Calculated properties

formula & symmetry & functional & calculated min. direct gap [eV] \\
\hline
antifluorite Rb2Te & Fm-3m & HSE03 & 2.784 \\